Computed values

Within r2SCAN+rVV10, BaMgSbF [P4/nmm, #129] is found to have an electron density of states mass of 0.40 m_e, an effective density of conduction states at 300 K of 6.4e+18 per cm³, a distance to the next conduction band of 0.44 eV, a hole mass of 0.62 m_e, a hole density of states mass of 3.8 m_e and an effective density of valence states at 300 K of 1.9e+20 per cm³.
Within r2SCAN+U, LaBi4Fe5O15 [P1] is found to have an electron density of states mass of 2.4 m_e, an effective density of conduction states at 300 K of 9.1e+19 per cm³, a distance to the next conduction band of its spin of 0.05 eV, a distance to the conduction bottom of the other spin of 0.03 eV, a hole mass of 4.5 m_e and a hole density of states mass of 6.0 m_e.
Within r2SCAN+rVV10, BaPbSiS4 [P21/m] is found to have an electron density of states mass of 0.61 m_e, an effective density of conduction states at 300 K of 1.2e+19 per cm³, a distance to the next conduction band of 0.12 eV, a hole mass of 2.2 m_e, a hole density of states mass of 5.6 m_e and an effective density of valence states at 300 K of 3.3e+20 per cm³.
Within r2SCAN+U, Cs5CdNi4F15 [P63/mmc, #194] is found to have an electron density of states mass of 15 m_e, an effective density of conduction states at 300 K of 1.5e+21 per cm³, a distance to the next conduction band of its spin of 0.00 eV, a hole density of states mass of 16 m_e, an effective density of valence states at 300 K of 1.7e+21 per cm³ and a distance to the next valence band of its spin of 0.00 eV.
Within r2SCAN+rVV10, C13H10CrO5S [P-1, #2] is found to have an electron density of states mass of 8.7 m_e, an effective density of conduction states at 300 K of 6.4e+20 per cm³, a distance to the next conduction band of 0.15 eV, a hole density of states mass of 20 m_e, an effective density of valence states at 300 K of 2.2e+21 per cm³ and a distance to the next valence band of 0.03 eV.
Within DFT (r2SCAN), RaMgCr2O8 [P-3m1, #164] is found to have an electron density of states mass of 11 m_e, an effective density of conduction states at 300 K of 9e+20 per cm³, a distance to the next conduction band of 0.00 eV, a hole mass of 2.5 m_e, a hole density of states mass of 4.2 m_e and an effective density of valence states at 300 K of 2.2e+20 per cm³.
Within r2SCAN+rVV10, C12H12Br2CdN4O6 [Fdd2, #43] is found to have an electron density of states mass of 10 m_e, an effective density of conduction states at 300 K of 8.1e+20 per cm³, a distance to the next conduction band of 0.00 eV, a hole mass of 1.4 m_e, a hole density of states mass of 3.8 m_e and an effective density of valence states at 300 K of 1.8e+20 per cm³.
AuBrF6 [P21, #4] was studied in r2SCAN+rVV10, where its electron density of states mass equals 7.9 m_e, its effective density of conduction states at 300 K equals 5.6e+20 per cm³, its distance to the next conduction band equals 0.01 eV, its hole mass equals 5.3 m_e, its hole density of states mass equals 6.9 m_e and its effective density of valence states at 300 K equals 4.6e+20 per cm³.
Within r2SCAN+rVV10, Cs2TiSeS2 [Cmcm, #63] is found to have an electron density of states mass of 3.2 m_e, an effective density of conduction states at 300 K of 1.5e+20 per cm³, a distance to the next conduction band of 0.64 eV, a hole mass of 0.86 m_e, a hole density of states mass of 2.1 m_e and an effective density of valence states at 300 K of 7.8e+19 per cm³.
Within DFT (r2SCAN), Na5TlS4 [P21/m, #11] is found to have an electron density of states mass of 0.38 m_e, an effective density of conduction states at 300 K of 6e+18 per cm³, a distance to the next conduction band of 0.70 eV, a hole mass of 1.0 m_e, a hole density of states mass of 1.4 m_e and an effective density of valence states at 300 K of 4.4e+19 per cm³.
C19H18ClNO [P-1] was studied in r2SCAN+rVV10, where its electron density of states mass equals 9.5 m_e, its effective density of conduction states at 300 K equals 7.4e+20 per cm³, its distance to the next conduction band equals 0.02 eV, its hole mass equals 8.7 m_e, its hole density of states mass equals 6.4 m_e and its effective density of valence states at 300 K equals 4.1e+20 per cm³.
YScV2O8 [I-4m2] was studied in DFT (r2SCAN), where its electron density of states mass equals 1.2 m_e, its effective density of conduction states at 300 K equals 3.2e+19 per cm³, its distance to the next conduction band equals 0.66 eV, its hole mass equals 4.0 m_e, its hole density of states mass equals 5.5 m_e and its effective density of valence states at 300 K equals 3.2e+20 per cm³.